Formula	Space group	Functional	Largest atomic magnetic moment [Bohr magnetons]	μ_0M [T]	Fermi-level spin polarization magnitude [%]	Energy of the lowest non-ferromagnetic order relative to the ferromagnetic state [meV per magnetic atom]
UPt₃B₂	P6/mmm, hexagonal	PBE	2.59	0.42	37	3